Computed values

compound; symmetry; case; method; mean EB(Cu 2p3/2) with the core hole included [eV]; largest Cu 2p3/2 core-level shift between any two sites [eV]
rhombohedral Cu4SrP2; R-3m; element: Cu; r²SCAN, with a core hole; 933.28; 0.18